Calculated properties

BN (F-43m), interstitial Mg, charge +2, no free-carrier scattering; HSE06 (partly with r2SCAN force constants) + T-matrix and Boltzmann transport (remark: the same calculation in r2SCAN missed its lab check on dopants that give free carriers; the defect's scattering is probably a little low; from a small supercell, whose images affect the defect strongly); lattice thermal conductivity at 300 K for a defect concentration of 1 × 10¹⁷ cm⁻³ 901 W/m-K; κph (T = 300 K, n_def = 1 × 10¹⁸ cm⁻³) 867 W/m-K; κ_lat(300 K) at a defect concentration of 1×10¹⁹ cm⁻³ 674 W/m-K; lattice thermal conductivity at 300 K for a defect concentration of 1 × 10²⁰ cm⁻³ 327 W/m-K; lattice thermal conductivity at 300 K for a defect concentration of 1 × 10²¹ cm⁻³ 124 W/m-K
diamond cubic Si (Fd-3m, no. 227), substitutional Er dopant (Er_Si), Er relaxes away from the ideal site, net defect charge -1, phonon scattering by carriers not included; r2SCAN + T-matrix and Boltzmann transport (remark: this method missed its lab check on dopants that give free carriers; rough, as it's largely extrapolated to long waves; rough, as an atom is too loosely held to be harmonic); lattice thermal conductivity at 300 K for a defect concentration of 1 × 10²¹ cm⁻³ 8.16 W/m-K
w-AlN, P substitutional on Al (P_Al), direction-averaged, q = +2, n_def = 1e20 cm⁻³, carrier-phonon scattering not included; PBEsol (partly with r2SCAN force constants) + T-matrix and Boltzmann transport (remark: the same calculation in r2SCAN missed its lab check on dopants that give free carriers); lattice thermal conductivity at 300 K with defect scattering from the mass difference only 307 W/m-K
3C-SiC, Cr substitutional on C (Cr_C), net charge +1, 3 unpaired e⁻, Cr relaxes off-site to a V-Cr_i-like complex, no scattering by free electrons or holes; HSE06 (partly with r2SCAN force constants) + T-matrix and Boltzmann transport (remark: the same calculation in r2SCAN missed its lab check on dopants that give free carriers; the defect's scattering is probably a little low; leaves out scattering by the defect's spin or reorientation; may not be converged in the phonon mesh); lattice thermal conductivity at 300 K for a defect concentration of 1 × 10¹⁷ cm⁻³ 538 W/m-K; κph (T = 300 K, n_def = 1 × 10¹⁸ cm⁻³) 510 W/m-K; κ_lat(300 K) at a defect concentration of 1×10¹⁹ cm⁻³ 379 W/m-K; lattice thermal conductivity at 300 K for a defect concentration of 1 × 10²⁰ cm⁻³ 183 W/m-K
zinc-blende AlP (F-43m, no. 216), Ta substitutional on Al (Ta_Al), neutral charge state, spin magnetic moment 2 μB; PBEsol (partly with r2SCAN force constants) + T-matrix and Boltzmann transport (remark: the same calculation in r2SCAN missed its lab check; leaves out scattering by the defect's spin or reorientation); lattice thermal conductivity at 300 K for a defect concentration of 1 × 10¹⁷ cm⁻³ 81.8 W/m-K; κph (T = 300 K, n_def = 1 × 10¹⁸ cm⁻³) 76.3 W/m-K; κ_lat(300 K) at a defect concentration of 1×10¹⁹ cm⁻³ 59.9 W/m-K; lattice thermal conductivity at 300 K for a defect concentration of 1 × 10²⁰ cm⁻³ 32.1 W/m-K; lattice thermal conductivity at 300 K for a defect concentration of 1 × 10²¹ cm⁻³ 10.0 W/m-K
zinc-blende GaAs (F-43m), P on Ga's site, neutral, 1e20 defects/cm³; HSE06 (partly with r2SCAN force constants) + T-matrix and Boltzmann transport (remark: the same calculation in r2SCAN missed its lab check; from a small supercell, whose images affect the defect strongly; the force constants are rough); κ_lat at 300 K with boundary scattering (L = 20 nm) 5.22 W/m-K; κ_lat at 300 K with boundary scattering (L = 100 nm) 8.87 W/m-K; κ_lat at 300 K with boundary scattering (L = 1000 nm) 12.1 W/m-K
monoclinic Ga2O3, V_O, O_3c site (2 oct. Ga nearest neighbors), charge +2 e, w/o free-carrier scattering, directional avg.; PBEsol (partly with r2SCAN force constants) + T-matrix and Boltzmann transport (remark: the same calculation in r2SCAN missed its lab check on dopants that give free carriers; the defect's scattering is probably a little low; a lower structure may have been missed; this charge state may not be the stable one); lattice thermal conductivity at 300 K for a defect concentration of 1 × 10¹⁷ cm⁻³ 17.0 W/m-K; κph (T = 300 K, n_def = 1 × 10¹⁸ cm⁻³) 16.9 W/m-K; κ_lat(300 K) at a defect concentration of 1×10¹⁹ cm⁻³ 16.0 W/m-K; lattice thermal conductivity at 300 K for a defect concentration of 1 × 10²⁰ cm⁻³ 11.9 W/m-K; lattice thermal conductivity at 300 K for a defect concentration of 1 × 10²¹ cm⁻³ 5.62 W/m-K
zinc-blende GaP (F-43m), Mo on Ga's site, charge -1, no free-carrier scattering; r2SCAN + T-matrix and Boltzmann transport (remark: this method missed its lab check on dopants that give free carriers; the defect's scattering is probably a little low); lattice thermal conductivity at 300 K for a defect concentration of 1 × 10¹⁷ cm⁻³ 104 W/m-K; κph (T = 300 K, n_def = 1 × 10¹⁸ cm⁻³) 103 W/m-K; κ_lat(300 K) at a defect concentration of 1×10¹⁹ cm⁻³ 100 W/m-K; lattice thermal conductivity at 300 K for a defect concentration of 1 × 10²⁰ cm⁻³ 80.8 W/m-K; lattice thermal conductivity at 300 K for a defect concentration of 1 × 10²¹ cm⁻³ 40.2 W/m-K